(10-10) Ti$_4$Ir$_3$ surface in #176, 12.9-Å-thick slab by DFT-HSE06 (remark: doubtful: it includes the strain energy of another functional's geometry) -> surface formation energy 2.55 J/m2
(11-20) SrBeSbH surface in #156, 16.8-Å-thick slab by MS-PBEl (remark: doubtful: it includes the strain energy of another functional's geometry) -> surface formation energy 0.66 J/m2
(10-10) La$_3$PdSn$_3$Ge$_2$ surface in #189, 19.8-Å-thick slab by DFT-r2SCAN (remark: doubtful: the reference from which the result counts may be unsound) -> surface formation energy 0.59 J/m2
Cs5HF4 in I4/m, (110) surface, 13.4 Å film by DFT-PBEsol -> surface formation energy 0.19 J/m2